[PBE, from the optical spectrum] LiScCu2 (space group Fm-3m), wavelength: 633, thickness: 10: intraband plasma frequency = 5.77 eV
[r2SCAN, from the optical spectrum] scandium titanium nitride (ScTiN₂) (space group P4/mmm): intraband plasma frequency = 5.91 eV